Within HSE06, Cl substituting for P (9-fold site) in MgCo6P4 (P-6m2) (1 in 12) is found to have a substitution energy E_sub of 5.33 eV.
The point defect Sn_{Sb} in orthorhombic Sc4SbTe3 (Cmmm, no. 65) (substitution level 1/4) was studied in BEEF-vdW (remark: doubtful: it includes the strain energy of another functional's geometry), where its substitution energy E_sub equals 0.56 eV.
Within r2SCAN, the point defect Ni_{Pd} in tetragonal InAgAuPd (I-4m2, no. 119) (substitution level 1/8) is found to have a substitution energy E_sub of 1.11 eV.
Mn substituting for Ni (site 1 of 2) in RhNi3Al4 (P4/mmm) (1 in 12) was studied in PBEsol, where its substitution energy E_sub equals 0.91 eV.
Within SevenNet-0 (machine-learned potential), the point defect Rh_{Si} (4-fold site) in benitoite-type BaSi4O9 (substitution level 1/8) is found to have a substitution energy E_sub of 7.88 eV.
The point defect S_{As} in monoclinic In5N2PAs2 (Cm, no. 8) (substitution level 1/6) was studied in HSE06, where its substitution energy E_sub equals -0.53 eV.
Within SG4, the point defect Ca_{Mg} (site 1 of 2) in tetragonal Zr12HfMg3 (P4/mmm, no. 123) (substitution level 1/6) (remark: doubtful: it includes the strain energy of another functional's geometry) is found to have a substitution energy E_sub of 1.63 eV.
Within HSE06, Cl substituting for O (3-fold site) in MgNi4O8 (R-3m) (1 in 16) (remark: not the ground state; doubtful: it includes the strain energy of another functional's geometry) is found to have a substitution energy E_sub of 0.73 eV.
Within WC, Cr substituting for Ti in HfTi2N (Cmmm) (1 in 18) (remark: doubtful: it includes the strain energy of another functional's geometry) is found to have a substitution energy E_sub of 1.20 eV.
Within mBEEF, S substituting for O (2-fold site) in MgVO3 (Cmcm) (1 in 24) (remark: doubtful: it includes the strain energy of another functional's geometry) is found to have a substitution energy E_sub of 3.64 eV.
The point defect Br_{Te} (6-fold site) in rhombohedral GeAs2Te4 (R-3m, no. 166) (substitution level 1/16) was studied in rVV10, where its substitution energy E_sub equals -0.67 eV.
The point defect Mg_{Na} (next to 8 Na) in cubic Li3Na5 (Im-3m, no. 229) (substitution level 1/20) was studied in AM05 (remark: doubtful: it includes the strain energy of another functional's geometry), where its substitution energy E_sub equals 0.39 eV.
Within r2SCAN+SOC, Nb substituting for Ca in CaHf3N4 (P63/mmc) (1 in 6) (remark: doubtful: it includes the strain energy of another functional's geometry) is found to have a substitution energy E_sub of 1.81 eV.
Hf substituting for Zr (site 2 of 2) in Zr4GaN2S (P-6m2) (1 in 16) was studied in HSE06, where its substitution energy E_sub equals 0.17 eV.
Se substituting for As in In2AlAs2Sb (I-4m2) (1 in 10) was studied in HSE06 (remark: doubtful: it includes the strain energy of another functional's geometry), where its substitution energy E_sub equals 0.49 eV.
The point defect Cr_{Nb} in tetragonal W7Nb (P4/mmm, no. 123) (substitution level 1/4) was studied in r2SCAN+rVV10, where its substitution energy E_sub equals 0.97 eV.
The point defect Lu_{Ba} (8-fold site) in tetragonal In2Ba3O6 (I4/mmm, no. 139) (substitution level 1/9) was studied in HSE06 (remark: doubtful: it includes the strain energy of another functional's geometry), where its substitution energy E_sub equals -1.01 eV.
Within HSE06, the point defect Br_{O} in zinc-blende ZnO (substitution level 1/16) (remark: doubtful: it includes the strain energy of another functional's geometry) is found to have a substitution energy E_sub of 3.30 eV.
Within r2SCAN+SOC, the point defect Sn_{Sb} (next to 4 Ga) in trigonal AlGa2Sb3 (P31m, no. 157) (substitution level 1/18) (remark: doubtful: it includes the strain energy of another functional's geometry) is found to have a substitution energy E_sub of 0.68 eV.
Within HSE06, Y substituting for Yb in YbOs2 (P63/mmc) (1 in 12) is found to have a substitution energy E_sub of -1.37 eV.
Pb substituting for Mg in BaMg2Ge2 (I4/mmm) (1 in 10) was studied in LDA (remark: doubtful: it includes the strain energy of another functional's geometry), where its substitution energy E_sub equals 0.86 eV.
The point defect Zr_{Gd} in Ti2Gd2O7 pyrochlore (substitution level 1/8) was studied in HSE06 (remark: doubtful: it includes the strain energy of another functional's geometry), where its substitution energy E_sub equals 1.53 eV.
Within PBEsol, the point defect Pb_{Al} (site 6 of 6) in triclinic Al6PAsSb4 (P1, no. 1) (substitution level 1/24) (remark: doubtful) is found to have a substitution energy E_sub of 1.48 eV.
Within HSE06, Ag substituting for Pd (site 1 of 4) in Pt3Pd7 (P-1) (1 in 21) (remark: doubtful: it includes the strain energy of another functional's geometry) is found to have a substitution energy E_sub of -0.08 eV.
Within LDA, the point defect Pb_{In} in orthorhombic HfInAgS4 (Imma, no. 74) (substitution level 1/4) (remark: doubtful: it includes the strain energy of another functional's geometry) is found to have a substitution energy E_sub of 1.00 eV.
Rb substituting for Ba in BaCaO2 (Pnma) (1 in 8) was studied in PET-OMat-S+D3(BJ) (machine-learned potential), where its substitution energy E_sub equals 3.49 eV.
The point defect Al_{Cd} in orthorhombic CdP2 (Pna21, no. 33) (substitution level 1/8) was studied in BEEF-vdW (remark: doubtful: it includes the strain energy of another functional's geometry), where its substitution energy E_sub equals 0.43 eV.
The point defect P_{Ni} in O1-NiO2 (P-3m1, no. 164) (substitution level 1/9) was studied in rVV10, where its substitution energy E_sub equals -3.39 eV.
The point defect Zn_{Cu} (site 2 of 2) in hexagonal CuSr (P63/mmc, no. 194) (substitution level 1/16) was studied in HSE06, where its substitution energy E_sub equals -0.17 eV.
Within r2SCAN+SOC, the point defect Sn_{Ga} (next to 4 Sb) in triclinic Al2Ga4AsSb5 (P1, no. 1) (substitution level 1/12) (remark: doubtful: it includes the strain energy of another functional's geometry) is found to have a substitution energy E_sub of 1.22 eV.
Cl substituting for N in TaN (P-62m) (1 in 18) was studied in r2SCAN, where its substitution energy E_sub equals 6.61 eV.
Within r2SCAN+rVV10, Co substituting for Ni (site 2 of 2) in TiNi4Al5 (P4/mmm) (1 in 16) is found to have a substitution energy E_sub of 0.43 eV.